Relaxed structures from a DFT study of a Si vacancy near the interface of nitrided SiO2 on Si0.75Ge0.25(110) strained to Si

They can include metastable forms and reference structures, such as a clean host or a free molecule. Learned potentials proposed many of the starting structures, and made any amorphous part.

A periodic cell (Ge48H8N16O136Si261, charge +2), relaxed in HSE06:
469
Lattice="10.8886 11.5491 0 -10.8886 11.5491 0 -0.7137 -0.4219 31.6983" pbc="T T T"
Si 1.351 7.78 0.534
Si 1.359 19.327 0.53
Si 2.52 5.649 0.69
Si 2.524 17.194 0.69
Si -2.919 5.512 0.935
Si -4.186 7.491 0.919
Si 6.701 7.494 0.919
Si -8.069 9.545 0.894
Si 2.814 9.543 0.904
Si -4.343 11.334 0.939
Si 6.551 11.333 0.945
Si -3.14 13.319 0.873
Si 7.752 13.319 0.879
Si -2.924 17.062 0.939
Si -2.923 9.454 1.049
Si 7.972 9.452 1.043
Si -9.635 11.355 1.002
Si 1.251 11.355 1.013
Si 1.076 3.858 1.103
Si -8.534 13.44 1.071
Si 2.35 13.441 1.084
Si 1.071 15.409 1.107
Si -4.375 15.249 1.158
Si 6.518 15.249 1.162
Ge -0.087 7.608 2.632
Ge -0.085 19.157 2.624
Si -1.572 1.782 2.721
Si -1.577 13.331 2.72
Si 3.786 17.272 2.749
Si -1.561 5.695 2.838
Si 3.784 5.725 2.755
Si -1.563 17.246 2.837
Ge -5.571 7.535 2.876
Ge 5.314 7.537 2.874
Si -6.919 9.498 2.904
Si -1.531 9.516 2.916
Si 3.965 9.499 2.913
Si -5.657 11.429 2.889
Si -0.169 11.425 2.903
Si 5.229 11.43 2.891
Si 10.724 11.424 2.895
Si -7.094 13.293 2.933
Si 3.794 13.296 2.942
Si -1.528 21.064 2.91
Si -0.288 3.755 2.954
Ge -5.785 15.295 3.016
Si -0.293 15.304 2.957
Ge 5.107 15.296 3.019
Si 2.507 5.676 4.741
Si 1.143 7.568 4.741
Si -2.934 13.359 4.687
Si 7.957 13.358 4.686
Si 2.505 17.224 4.727
Si 1.142 19.116 4.731
Si 1.155 3.758 4.803
Si -2.89 5.683 4.793
Ge -8.362 9.495 4.808
Ge 2.523 9.499 4.818
Si -4.289 11.459 4.798
Si 6.597 11.461 4.798
Si -4.254 15.305 4.842
Si 1.15 15.308 4.806
Si 6.638 15.304 4.845
Si -2.895 17.233 4.79
Si -4.271 7.553 4.865
Si 6.613 7.554 4.862
Ge -2.906 9.504 4.863
Ge 7.978 9.506 4.851
Si -9.788 11.408 4.857
Si 1.098 11.411 4.865
Ge -8.412 13.333 4.887
Ge 2.474 13.335 4.895
Ge -1.593 1.787 6.69
Si -1.547 5.697 6.721
Si 3.898 5.658 6.686
Si -0.188 7.598 6.713
Ge -1.598 13.336 6.693
Si -1.555 17.247 6.716
Si 3.9 17.207 6.66
Si -0.196 19.148 6.696
Ge -0.173 3.759 6.768
Si -5.642 7.58 6.763
Si 5.242 7.583 6.761
Si -6.973 9.507 6.766
Si -1.556 9.492 6.827
Si 3.912 9.511 6.777
Si -5.591 11.406 6.768
Si -0.22 11.396 6.78
Si 5.291 11.413 6.767
Si 10.668 11.393 6.769
Ge -6.958 13.361 6.83
Ge 3.924 13.366 6.839
Si -5.592 15.316 6.764
Ge -0.18 15.309 6.771
Si 5.298 15.316 6.765
Si -1.563 21.042 6.812
Ge 2.538 17.214 8.64
Si 1.156 19.161 8.639
Si 1.184 3.711 8.726
Ge -2.918 5.676 8.675
Ge 2.543 5.666 8.684
Si -4.307 7.612 8.709
Si 1.163 7.612 8.664
Si 6.573 7.612 8.703
Si -8.331 9.485 8.687
Si -2.906 9.497 8.749
Si 2.558 9.493 8.702
Si 7.969 9.503 8.728
Ge -9.715 11.43 8.705
Si -4.255 11.415 8.709
Ge 1.168 11.432 8.721
Si 6.627 11.425 8.707
Si -2.933 13.347 8.689
Si 7.957 13.352 8.683
Si -4.277 15.268 8.689
Si 1.171 15.264 8.732
Si 6.613 15.27 8.693
Ge -2.924 17.226 8.671
Si -8.342 13.37 8.77
Si 2.537 13.379 8.777
Si -1.56 1.799 10.611
Si -0.164 3.691 10.632
Si -5.636 7.594 10.643
Si -0.139 7.631 10.643
Si 5.24 7.6 10.637
Si -7.029 9.467 10.645
Si -1.565 13.342 10.617
Si -0.174 15.235 10.644
Ge -5.644 15.286 10.642
Ge 5.245 15.291 10.646
Ge -1.503 17.218 10.647
Si 3.896 17.248 10.601
Si -0.154 19.185 10.611
Si -1.546 21.066 10.636
Ge -1.497 5.671 10.656
Si 3.898 5.693 10.665
Si -1.539 9.507 10.673
Si 3.856 9.481 10.666
Si -11.093 11.432 10.655
Ge -5.63 11.399 10.688
Si -0.205 11.431 10.677
Ge 5.239 11.431 10.678
Si -7.019 13.344 10.698
Si 3.845 13.365 10.714
Si 1.195 3.685 12.542
Si 6.581 7.614 12.55
Si -2.928 13.342 12.536
Si 7.958 13.364 12.524
Ge 2.491 17.224 12.527
Ge -2.929 5.678 12.633
Ge 2.519 5.683 12.642
Si -4.318 7.609 12.586
Si 1.152 7.633 12.621
Si -8.349 9.505 12.589
Si 2.537 9.526 12.615
Ge 7.982 9.525 12.607
Si -9.7 11.415 12.553
Si 1.172 11.433 12.588
Si -8.341 13.317 12.639
Si -4.267 15.241 12.572
Si 1.146 15.243 12.579
Si 6.611 15.257 12.596
Ge -2.934 17.219 12.623
Si 1.124 19.181 12.586
Ge -2.858 9.482 12.679
Si -4.254 11.432 12.67
Si 6.6 11.462 12.668
Si 2.528 13.341 12.66
Si -0.241 3.778 14.371
Ge -1.6 1.763 14.518
Si -5.617 7.649 14.524
Si 5.308 7.678 14.493
Si -6.975 9.561 14.51
Si 3.9 9.559 14.545
Ge -11.052 11.37 14.512
Ge -1.63 13.366 14.527
Si -5.607 15.216 14.476
Si 5.234 15.226 14.481
Si -0.238 15.295 14.468
Ge 3.935 17.215 14.486
Si -0.22 19.137 14.533
Si -1.54 5.697 14.582
Ge 4.001 5.656 14.62
Si -0.084 7.535 14.627
Si -5.564 11.418 14.64
Ge -0.186 11.416 14.552
Si 5.286 11.439 14.643
Si -6.974 13.308 14.573
Si 3.87 13.32 14.617
Si -1.562 17.213 14.573
Si -1.582 21.028 14.592
Si -1.487 9.442 14.675
Si 0.901 3.389 16.287
Si 1.124 15.274 16.338
Si -4.223 7.684 16.416
Si 6.676 7.691 16.406
Si -8.281 9.588 16.45
Si -4.412 15.259 16.448
Si 6.519 15.257 16.404
Si 2.507 17.149 16.368
Ge 1.279 19.171 16.397
Ge -2.99 5.656 16.496
Ge 1.476 7.472 16.532
Si 2.55 9.621 16.474
Si -9.803 11.381 16.527
Si -8.415 13.289 16.456
Ge 7.894 13.342 16.513
Si 2.437 13.367 16.51
Ge -3.008 17.198 16.504
Si -2.783 9.511 16.643
Si 8.075 9.543 16.594
Si 1.088 11.443 16.554
Ge -2.99 13.363 16.568
Si -4.283 11.344 16.673
Si 6.563 11.351 16.667
Si 3.484 6.106 16.927
O 3.66 4.796 17.953
Si 5.006 7.617 17.993
Si -5.664 7.567 18.211
Si -5.978 15.271 18.201
Si 3.92 17.202 18.182
Si -0.228 3.78 18.25
Si -1.448 5.753 18.287
Si -0.145 15.337 18.27
Si 5.208 15.281 18.316
Si -1.439 17.259 18.271
Si -1.595 1.855 18.415
Si 0.054 7.509 18.388
Si -7.206 13.241 18.441
Si -0.01 19.078 18.36
Si -0.26 -0.058 18.497
Si -7.092 9.375 18.465
Si 3.766 9.485 18.471
Si -5.802 11.417 18.541
Si -0.248 11.5 18.532
Si -1.542 13.443 18.451
Si 3.738 13.362 18.456
Si -1.41 20.961 18.525
Si -1.378 9.39 18.6
Si 5.079 11.495 18.575
O 0.894 3.97 19.451
O 5.398 7.084 19.512
O 0.942 15.574 19.5
O 6.333 15.552 19.523
O -4.977 15.707 19.452
O -8.167 8.925 19.643
O 3.192 17.422 19.64
H -2.407 1.944 19.66
O -4.909 7.457 19.664
O 2.798 8.859 19.694
H -2.376 13.522 19.682
O -10.233 11.772 19.83
O 0.726 11.794 19.824
O -1.795 5.936 19.909
O -1.828 17.455 19.878
O -2.31 20.687 19.879
N 0.715 7.051 20.006
O -2.233 9.032 19.965
N 0.621 18.678 19.98
O -5.27 11.978 20.056
O 5.625 11.984 20.098
N -7.776 12.871 20.095
N 3.152 12.981 20.113
Si 1.846 19.632 20.746
Si 1.838 8.101 20.765
Si -9.273 12.559 20.847
Si 1.644 12.642 20.839
Si -0.647 17.917 20.925
Si -0.601 6.343 20.958
Si -6.322 12.781 21.038
Si 0.96 3.901 21.06
Si 5.753 7.119 21.073
Si 4.604 12.863 21.06
Si -5.04 15.536 21.061
Si 1.039 15.514 21.123
Si 5.996 15.595 21.117
Si -4.959 7.14 21.243
Si 3.447 17.254 21.233
O 4.936 14.417 21.335
O -3.598 18.891 21.331
O 2.479 4.467 21.436
O -6.066 14.356 21.356
Si -2.458 20.044 21.359
O 0.896 2.351 21.458
N -5.695 5.56 21.516
Si -2.341 8.47 21.487
O 0.871 13.938 21.457
O 1.123 9.268 21.617
O 2.504 16.002 21.647
N -5.79 17.073 21.616
O 1.095 20.782 21.615
Si 3.432 5.675 21.695
O -3.448 7.321 21.718
O -3.648 15.061 21.737
N -0.233 4.877 21.804
N -0.228 16.486 21.801
O -1.203 19.143 21.844
O -3.562 3.554 21.916
O -1.036 7.586 21.902
O 5.094 8.329 21.933
N 2.834 18.734 21.891
N 2.803 7.189 21.983
O -5.731 8.307 22.059
O -8.961 11.671 22.137
O 1.959 11.722 22.117
O 8.103 9.732 22.317
O -2.594 9.774 22.374
O -6.239 12.137 22.502
O 4.658 12.228 22.535
O 8.213 12.44 22.523
O -2.668 12.466 22.471
Si -9.181 10.206 22.745
Si 1.714 10.279 22.735
Si -3.135 13.984 22.89
Si -7.061 8.146 22.967
Si 3.869 8.243 22.98
Si 7.797 13.962 22.997
O -7.774 9.57 23.213
O 3.128 9.635 23.205
Si 7.996 10.999 23.301
Si -2.832 11.053 23.309
Si -0.905 16.082 23.346
Si -0.891 4.491 23.383
O -1.794 14.705 23.449
O -1.704 3.079 23.546
O -4.456 13.676 23.836
O -1.917 17.24 23.84
O -1.918 5.639 23.854
O -4.328 11.072 23.936
Si -5.386 12.299 23.875
Si 5.499 12.322 23.92
O 6.482 13.657 23.95
O -10.178 10.349 23.963
O 0.718 10.401 23.952
O 6.513 11.053 23.956
O 0.481 4.492 24.256
O 0.427 15.993 24.269
O -6.639 7.599 24.429
O 4.319 7.669 24.405
O 9.066 10.771 24.473
O -1.79 10.913 24.519
O -4.148 6.822 24.736
O -4.133 18.386 24.729
Si -0.332 10.625 25.133
O -6.465 12.227 25.082
O 4.408 12.228 25.115
Si -0.361 22.117 25.117
Si -2.745 6.133 25.17
Si -2.734 17.681 25.172
Si -5.569 6.995 25.492
Si 5.351 7.022 25.5
O 0.777 6.81 25.63
Si 0.897 16.7 25.644
O 0.757 18.334 25.61
Si 0.907 5.176 25.659
O -0.007 0.367 25.939
O -6.122 5.554 25.901
O 4.731 5.597 25.861
O -1.852 7.263 25.891
O -1.865 18.787 25.947
O 2.378 4.623 26.044
O -0.254 9.29 26.045
O 0.06 11.941 25.983
O 2.368 16.159 26.045
H -3.036 16.517 26.012
H -3.02 4.994 26.051
O -0.265 20.813 26.07
Si -0.39 7.712 26.375
Si -0.386 19.232 26.388
O 4.99 10.142 26.545
O -5.865 10.171 26.541
Si -6.741 11.501 26.511
Si 4.14 11.493 26.538
O -0.256 4.721 26.681
O -0.257 16.265 26.691
Si 3.808 4.729 26.838
Si 3.802 16.245 26.836
O -5.352 7.767 26.907
O 5.559 7.762 26.924
O -8.258 11.046 26.907
O 2.621 11.052 26.938
O -6.205 14.93 27.062
O 4.65 14.877 27.061
Si -0.44 0.776 27.444
Si -0.425 12.335 27.476
O -1.908 11.684 27.606
O 8.963 11.694 27.613
O -0.436 2.356 27.693
Si -5.253 9.191 27.657
Si 5.63 9.194 27.674
O -6.202 12.444 27.688
O 4.711 12.402 27.726
O -0.441 13.911 27.732
O -3.723 9.652 27.892
O 7.153 9.669 27.897
O -0.287 7.466 27.967
O -0.254 18.985 27.977
Si -0.187 3.902 28.061
Si -0.191 15.463 28.075
O 3.539 5.376 28.296
Si -8.972 10.721 28.344
Si -6.038 13.904 28.313
Si 4.847 13.879 28.326
O 3.545 16.891 28.3
Si 1.909 10.723 28.373
O -10.259 11.676 28.476
O 0.628 11.682 28.523
O -9.384 9.182 28.606
O 1.493 9.182 28.616
Si -2.676 10.657 28.589
Si 8.209 10.661 28.598
O 1.268 4.159 28.689
O 1.26 15.719 28.71
O -1.276 4.516 29.081
O -6.073 9.223 29.08
O 4.81 9.213 29.094
O -1.284 16.078 29.09
Si 0.682 7.887 29.188
O -4.688 13.846 29.197
O 6.203 13.845 29.205
Si 0.709 19.431 29.19
Si 2.302 5.221 29.345
O -1.534 9.744 29.266
O -7.244 14.313 29.288
O 3.642 14.283 29.302
O -1.535 21.287 29.258
Si 2.313 16.767 29.353
O 1.725 6.707 29.48
O -7.911 11.049 29.539
O 1.766 18.265 29.497
O 2.973 11.04 29.564
O 7.441 11.549 29.702
O -3.452 11.554 29.682
O -2.287 2.389 30.016
O -2.294 13.943 30.017
Si -3.635 13.081 30.194
Si 7.257 13.081 30.202
Si -6.882 10.009 30.265
Si 4.006 10.001 30.283
Si -1.75 3.837 30.467
Si -1.756 15.39 30.472
N -0.099 8.041 30.728
H -8.186 12.541 30.715
H 2.705 12.534 30.737
N -0.087 19.589 30.722
Si -1.206 9.357 30.794
Si -7.459 14.669 30.849
Si -1.199 20.899 30.785
N 2.639 4.66 30.931
Si 3.432 14.659 30.858
N 2.647 16.201 30.938
O -2.793 4.806 31.227
O -5.903 10.876 31.208
O 4.989 10.871 31.217
O -2.801 16.359 31.23
O -7.765 9.078 31.262
O 3.127 9.067 31.279
O -0.498 3.514 31.407
H -5.796 7.116 31.429
H 5.094 7.116 31.426
N -8.271 13.293 31.391
N 2.621 13.287 31.41
O -0.507 15.063 31.415
O -2.593 8.949 31.482
O -0.556 10.671 31.494
O -6.02 14.905 31.517
O 4.874 14.897 31.52
O -2.585 20.491 31.478
O -0.552 22.217 31.482

A periodic cell (Ge48H8N16O136Si261, charge +1, net moment 1 μB), relaxed in HSE06:
469
Lattice="10.8886 11.5491 0 -10.8886 11.5491 0 -0.7137 -0.4219 31.6983" pbc="T T T"
Si 1.349 7.78 0.535
Si 1.357 19.328 0.53
Si 2.519 5.649 0.692
Si 2.522 17.195 0.691
Si -2.919 5.511 0.938
Si -4.186 7.491 0.921
Si 6.701 7.494 0.92
Si -8.07 9.546 0.894
Si 2.813 9.544 0.904
Si -4.345 11.334 0.939
Si 6.55 11.332 0.945
Si -3.142 13.319 0.873
Si 7.751 13.319 0.879
Si -2.924 17.062 0.94
Si -2.923 9.454 1.049
Si 7.973 9.452 1.044
Si -9.635 11.355 1.004
Si 1.25 11.356 1.014
Si 1.075 3.857 1.106
Si -8.533 13.441 1.074
Si 2.35 13.442 1.085
Si 1.07 15.408 1.108
Si 6.516 15.249 1.162
Si -4.375 15.25 1.159
Ge -0.088 7.608 2.634
Ge -0.086 19.157 2.625
Si -1.573 1.782 2.722
Si -1.578 13.331 2.721
Si 3.784 17.272 2.75
Si -1.563 5.694 2.84
Si 3.782 5.724 2.757
Si -1.565 17.246 2.839
Ge -5.572 7.535 2.876
Ge 5.312 7.537 2.875
Si -6.921 9.498 2.904
Si -1.533 9.515 2.918
Si 3.963 9.499 2.913
Si -5.659 11.428 2.89
Si -0.17 11.425 2.904
Si 5.228 11.429 2.891
Si 10.723 11.424 2.896
Si -7.095 13.293 2.937
Si 3.792 13.295 2.943
Si -1.529 21.064 2.912
Si -0.288 3.755 2.958
Ge -5.786 15.296 3.016
Si -0.294 15.304 2.958
Ge 5.105 15.296 3.019
Si 2.506 5.676 4.745
Si 1.141 7.567 4.744
Si -2.936 13.358 4.689
Si 7.956 13.358 4.687
Si 2.503 17.224 4.728
Si 1.141 19.116 4.733
Si 1.153 3.758 4.808
Si -2.892 5.682 4.795
Ge -8.363 9.496 4.81
Ge 2.522 9.498 4.819
Si -4.291 11.459 4.799
Si 6.595 11.461 4.798
Si -4.256 15.305 4.845
Si 1.148 15.308 4.807
Si 6.636 15.303 4.846
Si -2.897 17.233 4.791
Si -4.273 7.552 4.867
Si 6.611 7.554 4.864
Ge -2.908 9.504 4.865
Ge 7.976 9.506 4.854
Si -9.79 11.409 4.859
Si 1.095 11.411 4.867
Ge -8.413 13.333 4.891
Ge 2.473 13.335 4.896
Ge -1.596 1.787 6.692
Si -1.551 5.695 6.724
Si 3.894 5.657 6.691
Si -0.192 7.596 6.714
Ge -1.601 13.336 6.695
Si -1.558 17.247 6.718
Si 3.898 17.206 6.662
Si -0.198 19.148 6.697
Ge -0.174 3.758 6.776
Si -5.643 7.58 6.766
Si 5.24 7.582 6.763
Si -6.975 9.507 6.769
Si -1.559 9.491 6.829
Si 3.909 9.51 6.779
Si -5.593 11.407 6.771
Si -0.222 11.396 6.781
Si 5.29 11.412 6.769
Si 10.667 11.394 6.772
Ge -6.961 13.362 6.836
Ge 3.922 13.365 6.841
Si -5.593 15.316 6.767
Ge -0.183 15.31 6.772
Si 5.296 15.315 6.767
Si -1.565 21.043 6.815
Ge 2.536 17.215 8.641
Si 1.154 19.162 8.641
Si 1.179 3.71 8.738
Ge -2.918 5.675 8.68
Ge 2.54 5.664 8.692
Si -4.309 7.611 8.712
Si 1.157 7.609 8.665
Si 6.57 7.612 8.707
Si -8.332 9.486 8.69
Si 2.552 9.489 8.702
Si 7.967 9.504 8.732
Ge -9.717 11.431 8.71
Si -4.258 11.415 8.713
Ge 1.166 11.431 8.723
Si 6.623 11.425 8.709
Si -2.936 13.347 8.691
Si 7.956 13.351 8.685
Si -4.28 15.268 8.694
Si 1.169 15.264 8.733
Si 6.611 15.269 8.695
Ge -2.926 17.226 8.674
Si -2.908 9.498 8.752
Si -8.343 13.371 8.778
Si 2.534 13.378 8.778
Si -1.565 1.8 10.613
Si -0.164 3.688 10.649
Si -5.637 7.595 10.646
Si -0.141 7.628 10.648
Si 5.237 7.597 10.64
Si -7.031 9.467 10.649
Si -1.568 13.343 10.619
Si -0.176 15.235 10.645
Ge -5.649 15.285 10.645
Ge 5.244 15.29 10.649
Si 3.895 17.247 10.602
Si -0.156 19.187 10.613
Si -1.546 21.07 10.639
Ge -1.499 5.667 10.661
Si 3.892 5.692 10.676
Si -1.54 9.505 10.676
Si 3.849 9.477 10.664
Si -11.092 11.436 10.661
Ge -5.635 11.402 10.692
Si -0.207 11.43 10.679
Ge 5.231 11.424 10.678
Si -7.028 13.345 10.712
Si 3.844 13.363 10.713
Ge -1.505 17.219 10.651
Si 6.582 7.619 12.55
Si -2.933 13.343 12.537
Si 7.955 13.35 12.527
Ge 2.49 17.227 12.528
Si 1.168 3.689 12.579
Ge -2.924 5.672 12.642
Si -4.314 7.602 12.587
Si 1.153 7.629 12.625
Si -8.353 9.513 12.591
Si 2.537 9.524 12.618
Ge 7.983 9.527 12.608
Si -9.705 11.423 12.563
Si 1.173 11.432 12.588
Si -4.274 15.242 12.577
Si 1.146 15.244 12.579
Si 6.616 15.25 12.594
Ge -2.94 17.219 12.624
Si 1.125 19.185 12.587
Ge 2.513 5.673 12.653
Ge -2.862 9.482 12.68
Si -4.258 11.432 12.674
Si 6.594 11.461 12.657
Si -8.347 13.329 12.655
Si 2.528 13.341 12.66
Ge -1.595 1.793 14.496
Si -0.216 3.744 14.453
Si -5.617 7.653 14.521
Si 5.31 7.676 14.492
Si -6.975 9.561 14.51
Si 3.906 9.563 14.545
Ge -11.062 11.387 14.521
Ge -1.631 13.365 14.524
Si -5.619 15.211 14.476
Si 5.241 15.226 14.481
Si -0.24 15.296 14.466
Ge 3.94 17.214 14.483
Si -0.223 19.141 14.531
Si -1.518 5.668 14.576
Ge 4.003 5.663 14.626
Si -0.089 7.525 14.627
Si -5.574 11.427 14.64
Ge -0.188 11.414 14.55
Si 5.293 11.44 14.641
Si -6.994 13.31 14.605
Si 3.876 13.322 14.613
Si -1.562 17.217 14.571
Si -1.578 21.037 14.593
Si -1.486 9.437 14.674
Si 1.154 3.721 16.298
Si 1.128 15.276 16.332
Si -4.22 7.68 16.411
Si 6.67 7.695 16.408
Si -8.291 9.596 16.442
Si -4.411 15.262 16.441
Si 6.536 15.257 16.4
Si 2.508 17.151 16.361
Ge 1.284 19.172 16.392
Ge -2.977 5.662 16.488
Ge 1.476 7.481 16.526
Si 2.55 9.627 16.471
Si -9.78 11.407 16.52
Si 1.09 11.448 16.549
Si -8.468 13.344 16.465
Ge 7.92 13.348 16.505
Si 2.44 13.369 16.504
Ge -3.011 17.202 16.5
Si -2.786 9.512 16.637
Si 8.073 9.543 16.594
Ge -2.993 13.363 16.562
Si -4.285 11.343 16.668
Si 6.577 11.365 16.665
Si 3.45 6.078 16.928
O 3.696 4.811 17.995
Si 4.982 7.603 17.979
Si -0.152 3.806 18.192
Si -5.666 7.57 18.202
Si -5.958 15.266 18.208
Si 3.923 17.202 18.174
Si -1.434 5.732 18.28
Si -0.145 15.342 18.261
Si 5.213 15.282 18.304
Si -1.438 17.265 18.262
Si -1.531 1.898 18.383
Si 0.046 7.507 18.377
Si -7.204 13.245 18.418
Si -1.541 13.446 18.442
Si 3.744 13.362 18.449
Si -0.012 19.086 18.352
Si -0.246 -0.045 18.479
Si -7.095 9.377 18.452
Si 3.77 9.486 18.463
Si -5.805 11.421 18.535
Si -0.249 11.502 18.526
Si -1.401 20.979 18.517
Si -1.377 9.39 18.592
Si 5.086 11.494 18.567
O 0.908 4.001 19.46
O 5.389 7.088 19.505
O 0.94 15.576 19.496
O 6.33 15.552 19.519
O -4.941 15.702 19.453
H -2.343 1.984 19.63
O -8.165 8.927 19.639
O 3.193 17.421 19.634
O -4.916 7.461 19.659
O 2.8 8.872 19.695
H -2.372 13.529 19.675
O -10.228 11.767 19.827
O 0.724 11.796 19.82
O -1.791 5.93 19.905
O -1.824 17.451 19.874
O -2.296 20.698 19.877
N 0.714 7.057 20
O -2.233 9.038 19.96
N 0.621 18.68 19.974
O -5.268 11.97 20.055
O 5.627 11.987 20.095
N -7.771 12.88 20.086
N 3.153 12.984 20.108
Si 1.846 19.635 20.737
Si 1.839 8.104 20.755
Si -9.268 12.564 20.834
Si 1.645 12.643 20.832
Si -0.598 6.341 20.948
Si -0.646 17.918 20.918
Si -6.32 12.784 21.026
Si 0.963 3.904 21.058
Si 5.754 7.121 21.06
Si 4.605 12.865 21.053
Si -5.027 15.537 21.058
Si 1.039 15.514 21.116
Si 5.995 15.596 21.111
Si -4.96 7.141 21.235
Si 3.448 17.256 21.225
O 4.936 14.418 21.338
O -3.596 18.896 21.314
Si -2.455 20.047 21.349
O -6.051 14.357 21.353
O 0.896 2.351 21.452
O 2.482 4.462 21.461
N -5.696 5.562 21.513
Si -2.339 8.468 21.478
O 0.874 13.939 21.454
O 1.123 9.265 21.618
O 2.503 16.005 21.643
N -5.783 17.074 21.609
O 1.096 20.782 21.613
Si 3.438 5.673 21.686
O -3.45 7.322 21.712
O -3.638 15.068 21.748
N -0.228 4.881 21.809
N -0.226 16.487 21.799
O -1.205 19.141 21.841
O -3.564 3.558 21.914
O -1.036 7.584 21.896
O 5.103 8.328 21.933
N 2.834 18.736 21.885
N 2.809 7.19 21.973
O -5.728 8.307 22.06
O -8.955 11.675 22.128
O 1.959 11.723 22.113
O 8.102 9.729 22.317
O -2.59 9.77 22.372
O -6.237 12.144 22.497
O 4.658 12.228 22.531
O 8.212 12.441 22.52
O -2.663 12.467 22.47
Si -9.177 10.212 22.734
Si 1.718 10.279 22.728
Si -3.129 13.984 22.892
Si -7.062 8.147 22.96
Si 3.871 8.242 22.97
Si 7.797 13.964 22.99
O -7.773 9.571 23.21
O 3.132 9.635 23.201
Si 7.996 10.999 23.295
Si -2.831 11.051 23.302
Si -0.902 16.082 23.341
Si -0.891 4.493 23.378
O -1.706 3.081 23.544
O -1.786 14.703 23.455
O -4.449 13.674 23.84
O -1.916 17.238 23.839
O -1.917 5.64 23.857
O -4.326 11.071 23.93
Si -5.383 12.3 23.866
Si 5.501 12.323 23.912
O 6.482 13.658 23.946
O -10.172 10.358 23.957
O 0.726 10.404 23.952
O 6.514 11.054 23.954
O 0.476 4.487 24.263
O 0.428 15.997 24.269
O -6.643 7.6 24.427
O 4.317 7.668 24.4
O 9.068 10.773 24.468
O -1.788 10.912 24.514
O -4.149 6.825 24.736
O -4.133 18.387 24.728
Si -0.33 10.625 25.126
O -6.461 12.227 25.078
O 4.41 12.23 25.111
Si -0.358 22.121 25.107
Si -2.746 6.135 25.168
Si -2.733 17.683 25.169
Si -5.572 6.998 25.487
Si 5.349 7.025 25.493
O 0.774 6.81 25.63
Si 0.897 16.702 25.643
O 0.759 18.337 25.612
Si 0.904 5.177 25.659
O -0.007 0.37 25.936
O -6.123 5.556 25.901
O 4.731 5.6 25.861
O -1.855 7.266 25.893
O -1.864 18.792 25.942
O 2.375 4.626 26.047
O -0.253 9.292 26.042
O 0.06 11.941 25.98
O 2.367 16.16 26.047
H -3.034 16.522 26.014
H -3.023 4.998 26.053
O -0.261 20.817 26.063
Si -0.392 7.714 26.373
Si -0.385 19.237 26.384
O 4.992 10.145 26.544
O -5.861 10.174 26.54
Si -6.739 11.504 26.506
Si 4.141 11.495 26.533
O -0.255 4.725 26.688
O -0.256 16.267 26.692
Si 3.807 4.732 26.838
Si 3.801 16.248 26.835
O -5.355 7.769 26.904
O 5.558 7.765 26.919
O -8.255 11.045 26.904
O 2.623 11.053 26.935
O -6.206 14.933 27.063
O 4.65 14.88 27.062
Si -0.44 0.776 27.44
Si -0.425 12.334 27.472
O -1.908 11.684 27.605
O 8.963 11.695 27.612
O -0.436 2.356 27.694
Si -5.253 9.192 27.655
Si 5.63 9.195 27.671
O -6.205 12.446 27.685
O 4.709 12.405 27.723
O -0.442 13.911 27.729
O -3.723 9.65 27.894
O 7.154 9.668 27.897
O -0.289 7.471 27.966
O -0.258 18.992 27.974
Si -0.187 3.902 28.063
Si -0.191 15.462 28.074
O 3.539 5.377 28.297
Si -8.971 10.721 28.34
Si -6.04 13.906 28.312
Si 4.847 13.881 28.325
O 3.544 16.892 28.3
Si 1.91 10.724 28.37
O -10.258 11.675 28.471
O 0.628 11.682 28.52
O -9.382 9.181 28.604
O 1.495 9.182 28.615
Si -2.677 10.657 28.589
Si 8.209 10.662 28.597
O 1.269 4.156 28.692
O 1.26 15.715 28.71
O -1.275 4.515 29.084
O -6.076 9.223 29.078
O 4.809 9.213 29.091
O -1.284 16.076 29.09
Si 0.681 7.888 29.187
O -4.69 13.846 29.195
O 6.202 13.846 29.204
Si 0.707 19.433 29.187
Si 2.301 5.221 29.346
O -1.533 9.746 29.267
O -7.244 14.313 29.288
O 3.641 14.283 29.302
O -1.535 21.289 29.258
Si 2.311 16.766 29.352
O 1.722 6.706 29.477
O -7.912 11.05 29.537
O 1.76 18.263 29.492
O 2.974 11.041 29.562
O -3.453 11.555 29.679
O 7.439 11.55 29.699
O -2.289 2.388 30.015
O -2.296 13.944 30.015
Si -3.637 13.081 30.194
Si 7.255 13.081 30.202
Si -6.883 10.01 30.264
Si 4.006 10.001 30.281
Si -1.749 3.835 30.47
Si -1.756 15.39 30.472
N -0.099 8.042 30.727
H -8.188 12.544 30.715
H 2.703 12.535 30.736
N -0.087 19.591 30.721
Si -1.206 9.358 30.794
Si -7.459 14.67 30.85
Si -1.199 20.902 30.785
N 2.639 4.662 30.932
Si 3.431 14.66 30.858
N 2.646 16.202 30.937
O -2.792 4.805 31.228
O -5.903 10.875 31.207
O 4.99 10.869 31.214
O -2.799 16.359 31.23
O -7.767 9.078 31.26
O 3.125 9.068 31.276
O -0.498 3.508 31.41
H -5.793 7.115 31.428
H 5.097 7.117 31.425
N -8.271 13.295 31.392
N 2.619 13.289 31.41
O -0.506 15.06 31.413
O -2.593 8.951 31.481
O -0.556 10.672 31.492
O -6.019 14.906 31.515
O 4.874 14.898 31.518
O -2.586 20.494 31.476
O -0.551 22.219 31.48
